- PdPtTi$_{6}$ [Pm$\bar{3}$]: SCAN (remark: doubtful: it includes the strain energy of another functional's geometry) alloy formation enthalpy from the Pm$\bar{3}$n parent compounds Ti$_{3}$Pt and Ti$_{3}$Pd 1.959 meV/atom